Computed values

Crystal, Theory, z(Mg) − z(top atoms of clean surface) [Å], off-centre displacement of the magnesium atom [Å], Shortest Mg–Rh distance [Å], Bader charge of the magnesium atom [e], Maximal displacement magnitude among host atoms [Å]
Mg in place of one Rh atom 5.2 Å below the Rh(110) surface, rev-vdW-DF2, -5.27, 0.04, 2.65, 1.52, 0.05